DFT (r2SCAN) run on CuCo4AlSe8 in F-43m finished: elastic constant C11 = 151 GPa, elastic constant C12 = 70.9 GPa, elastic constant C44 = 58.7 GPa
DFT (r2SCAN) run on SrFe2In9 in P6/mmm finished: elastic constant C11 = 85.5 GPa, elastic constant C12 = 46.8 GPa, elastic constant C13 = 27.3 GPa, elastic constant C33 = 75.8 GPa, elastic constant C44 = 30.2 GPa
DFT (r2SCAN) run on Ca2InGaN2 in P4mm finished: elastic constant C11 = 139 GPa, elastic constant C12 = 40.5 GPa, elastic constant C13 = 43.8 GPa, elastic constant C33 = 200 GPa, elastic constant C44 = 58.6 GPa, elastic constant C66 = 41.1 GPa
DFT (r2SCAN) run on RbGa2P5O16 in Pc finished: elastic constant C46 = -3.7 GPa